First-principles data

We ran r²SCAN on LaMg2TaO6 (P2_1) and found that its total magnetic moment per atom is 0.00 Bohr magnetons per atom.
We ran r²SCAN on Ti5CrSb2 (P-4m2) and found that its total magnetic moment per atom is 0.00 Bohr magnetons per atom.
We ran r²SCAN on Mn3Hf2N4 (Cm) and found that its total magnetic moment per atom is 0.00 Bohr magnetons per atom.
We ran r²SCAN on RbAlF4 (Cmcm) and found that its total magnetic moment per atom is 0.00 Bohr magnetons per atom.
When YAuCd (P-62m) is calculated with r²SCAN, the total magnetic moment per atom is 0.00 Bohr magnetons per atom.
When Li4Ir3SnC (P3m1) is calculated with r²SCAN, the total magnetic moment per atom is 0.00 Bohr magnetons per atom.
We ran r2SCAN+rVV10 on Tl4PbSe4 (P21/c) and found that its total magnetic moment per atom is 0.00 Bohr magnetons per atom.
When Li3CuCr8Se16 (P-4m2) is calculated with r²SCAN, the total magnetic moment per atom is 0.73 Bohr magnetons per atom.
When CsLiMoO4 (lithium cesium molybdate) (I-4) is calculated with r²SCAN, the total magnetic moment per atom is 0.00 Bohr magnetons per atom.
We ran r²SCAN on Au2Sn4P3 (R-3m) and found that its total magnetic moment per atom is 0.00 Bohr magnetons per atom.
When MoMn2B4 (Immm) is calculated with r²SCAN, the total magnetic moment per atom is 0.61 Bohr magnetons per atom.
We ran PBE on BaSiOSe2 (P2_12_12_1) and found that its total magnetic moment per atom is 0.00 Bohr magnetons per atom.
When UTa5Si3 (C222) is calculated with PBE, the total magnetic moment per atom is 0.00 Bohr magnetons per atom.
We ran r2SCAN+U on Ce3AcTe2F8 (P3m1) (remark: the magnetic order is undecided) and found that its total magnetic moment per atom is 0.21 Bohr magnetons per atom.
When Rb2Tl2Al3F13 (P2/m) is calculated with r2SCAN+rVV10, the total magnetic moment per atom is 0.00 Bohr magnetons per atom.
When RhPdZn2 (Fm-3m) is calculated with r²SCAN, the total magnetic moment per atom is 0.00 Bohr magnetons per atom.
We ran PBE on K3LuCl6 (R-3c) and found that its total magnetic moment per atom is 0.00 Bohr magnetons per atom.
When CaSnSiO5 (P-1) is calculated with r²SCAN, the total magnetic moment per atom is 0.00 Bohr magnetons per atom.
When UCu2Sn (P63/mmc) is calculated with PBE, the total magnetic moment per atom is 0.00 Bohr magnetons per atom.
When CoF3 (cobalt(III) fluoride) (C2/c) is calculated with r2SCAN+U, the total magnetic moment per atom is 0.00 Bohr magnetons per atom.
When RbTlTe (P31m) is calculated with r2SCAN+rVV10, the total magnetic moment per atom is 0.00 Bohr magnetons per atom.
When NaLiMg3Sn2 (Ima2) is calculated with r²SCAN, the total magnetic moment per atom is 0.00 Bohr magnetons per atom.
We ran r²SCAN on ordered Na0.5Li0.5GaTe2 (I-4) and found that its total magnetic moment per atom is 0.00 Bohr magnetons per atom.
We ran r²SCAN on CaReSiO5 (C2/c) and found that its total magnetic moment per atom is 0.00 Bohr magnetons per atom.
We ran r²SCAN on Mn2Zr5N8 (I4/mmm) and found that its total magnetic moment per atom is 0.54 Bohr magnetons per atom.
We ran HSE06 on Rb2KFeF5 (Pmm2) and found that its total magnetic moment per atom is 0.00 Bohr magnetons per atom.
We ran r2SCAN+rVV10 on Tl4SnSe3S (Cc) and found that its total magnetic moment per atom is 0.00 Bohr magnetons per atom.
When KAsSeS (Cm) is calculated with r²SCAN, the total magnetic moment per atom is 0.00 Bohr magnetons per atom.
When MoCrP (Pnma) is calculated with r²SCAN, the total magnetic moment per atom is 0.00 Bohr magnetons per atom.
When cubic sodium tetraselenophosphate is calculated with r²SCAN, the total magnetic moment per atom is 0.00 Bohr magnetons per atom.
When MnFeCo2 (Fm-3m) is calculated with r²SCAN, the total magnetic moment per atom is 2.28 Bohr magnetons per atom.
When CsAu3S2 (Cmcm) is calculated with r2SCAN+rVV10, the total magnetic moment per atom is 0.00 Bohr magnetons per atom.